Calculated properties

Compound, Symmetry, Case, Theory, Remark, Result
Mg1 P4 V6, "P-6m2, hexagonal", "Se substituting for P (6-fold site), 1 in 12", DFT-r2SCAN, -, density of states within about 0.4 eV of the Fermi energy 0.799 states/eV per atom
Mo1 Ru1 Ta1 Ti1, "F-43m, cubic", "Sc substituting for Ta, 1 in 8", DFT-PBEsol, -, density of states within about 0.4 eV of the Fermi energy 0.739 states/eV per atom
Ta4MoSe10, Cm, "Nb substituting for Ta (site 3 of 4), 1 in 12", HSE06+D3(BJ), -, density of states within about 0.4 eV of the Fermi energy 0.441 states/eV per atom
WMo3Ge5Si3, P4mm, "neutral W vacancy, 48-atom cell", DFT-r2SCAN, -, density of states within about 0.4 eV of the Fermi energy 0.204 states/eV per atom
Ca3 Cu1 Pt3, "Cmcm, orthorhombic", "neutral C interstitial, 42-atom cell", DFT-PBEsol, -, density of states within about 0.4 eV of the Fermi energy 0.407 states/eV per atom
Ga2 Ir4 Mg1 Sc1, "P4/mmm, tetragonal", "neutral Mg vacancy defect, 32-atom cell", optB88-vdW, -, density of states within about 0.4 eV of the Fermi energy 0.322 states/eV per atom
YbNi4Au, F-43m, -, mBEEF, 4f moments left out, density of states within about 0.4 eV of the Fermi energy 0.841 states/eV per atom; spin polarization P close to the Fermi level -53.40 %; maximum site-projected spin moment 0.572 Bohr magnetons
Co1 O6 Pb1 Ru1, "P312, trigonal", "neutral He interstitial, 27-atom cell", DFT-HSE06, -, density of states within about 0.4 eV of the Fermi energy 0.149 states/eV per atom; spin polarization P close to the Fermi level 43.81 %; M_tot per cell 3.783 Bohr magnetons; maximum site-projected spin moment 1.012 Bohr magnetons
Ag2 Cu5 Pt1, "Cm, monoclinic", -, OFR2, -, density of states within about 0.4 eV of the Fermi energy 0.327 states/eV per atom
Hf2 N3 V1, "P-3m1, trigonal", "Ta substituting for vanadium, 1 in 4", optB88-vdW, doubtful, density of states within about 0.4 eV of the Fermi energy 0.452 states/eV per atom
Au10 Bi1 Zn2, "P-1, triclinic", "neutral Au vacancy defect (14-fold site), 26-atom cell", DFT-PBEsol, -, density of states within about 0.4 eV of the Fermi energy 0.341 states/eV per atom
Co1 Fe5, "P-3m1, trigonal", "Zn substituting for Co, 25% Zn", DFT-r2SCAN, -, density of states within about 0.4 eV of the Fermi energy 0.986 states/eV per atom; spin polarization P close to the Fermi level -72.54 %; M_tot per cell 60.3 Bohr magnetons; maximum site-projected spin moment 2.849 Bohr magnetons
C5 Hf2 Nb2 Ti1, "R3m, rhombohedral", "neutral Nb vacancy defect (site 1 of 2), 40-atom cell", DFT-r2SCAN, -, density of states within about 0.4 eV of the Fermi energy 0.269 states/eV per atom
Co3 Ru3 W2, "P-6m2, hexagonal", "neutral Co vacancy defect, 24-atom cell", mBEEF, -, density of states within about 0.4 eV of the Fermi energy 0.843 states/eV per atom
Au3 Pt2 Y3, "P31m, trigonal", "neutral Pt antisite on the Au site, 24-atom cell", r2SCAN+SOC, -, density of states within about 0.4 eV of the Fermi energy 0.518 states/eV per atom
B2 CoSi, -, "W substituting for Co, 12.5% W", TM, -, density of states within about 0.4 eV of the Fermi energy 0.494 states/eV per atom; spin polarization P close to the Fermi level -25.61 %; M_tot per cell 4.498 Bohr magnetons; maximum site-projected spin moment 0.807 Bohr magnetons
Au2 Ca1 Ge2, "I4/mmm, tetragonal", -, DFT-HSE06, -, density of states within about 0.4 eV of the Fermi energy 0.260 states/eV per atom
Ca3 N1 Zn1, "Pm-3m, cubic", "As substituting for N, 1 in 8", GAM, -, density of states within about 0.4 eV of the Fermi energy 0.651 states/eV per atom
Sc3Zn4Si2, P31m, "In substituting for Si, 1 in 6", DFT-PBEsol, -, density of states within about 0.4 eV of the Fermi energy 0.339 states/eV per atom
Au4 Ga1 Ge3 La2, "P-4m2, tetragonal", "Si substituting for Ga, 1 in 4", DFT-r2SCAN, -, density of states within about 0.4 eV of the Fermi energy 0.349 states/eV per atom
Al1 Ta2 W1, "P4/mmm, tetragonal", "neutral Ta antisite on the Al site, 32-atom cell", DFT-HSE06, -, density of states within about 0.4 eV of the Fermi energy 0.434 states/eV per atom
Mg2 Pd3 Sc1, "P4/mmm, tetragonal", "neutral Pd antisite on the Mg site, 24-atom cell", MS-B86bl, -, density of states within about 0.4 eV of the Fermi energy 0.427 states/eV per atom
Sc2HfRu3, P-3m1, "neutral Ru-on-Hf antisite, 36-atom cell", TM, -, density of states within about 0.4 eV of the Fermi energy 0.667 states/eV per atom
Ir5 Rh3, "P4/mmm, tetragonal", "Ag substituting for Rh (site 2 of 2), 8.33% Ag", DFT-PBEsol, -, density of states within about 0.4 eV of the Fermi energy 1.091 states/eV per atom
Cu3 In2 Pd4, "C2/m, monoclinic", "neutral Cu antisite on the In site, 36-atom cell", DFT-r2SCAN, -, density of states within about 0.4 eV of the Fermi energy 0.370 states/eV per atom
Co2 Fe4 Si1 Sn1, "P-4m2, tetragonal", "Ge substituting for Sn, 25% Ge", OFR2, -, density of states within about 0.4 eV of the Fermi energy 0.630 states/eV per atom; spin polarization P close to the Fermi level -4.79 %; M_tot per cell 41.45 Bohr magnetons; maximum site-projected spin moment 2.763 Bohr magnetons
Mg14GaSn, P-6m2, "neutral Mg vacancy (next to 2 Ga and 10 Mg), 32-atom cell", r2SCAN+rVV10, -, density of states within about 0.4 eV of the Fermi energy 0.391 states/eV per atom
C2 Hf3 N4 Ti5, "P1, triclinic", -, HISS, -, density of states within about 0.4 eV of the Fermi energy 0.256 states/eV per atom
As1 Cu2 Ni1 S4, "I-42m, tetragonal", -, optB88-vdW, -, density of states within about 0.4 eV of the Fermi energy 0.563 states/eV per atom
Co2 Ga3 Ti3, "P31m, trigonal", -, vdW-DF2, -, density of states within about 0.4 eV of the Fermi energy 0.613 states/eV per atom
Al1 Au1 Ni1 Zr1, "P-6m2, hexagonal", -, DFT-HSE06, -, density of states within about 0.4 eV of the Fermi energy 0.340 states/eV per atom
Sr2TiOsO6, Fm-3m, "N substituting for O, 1 in 18", DFT-r2SCAN, -, density of states within about 0.4 eV of the Fermi energy 0.396 states/eV per atom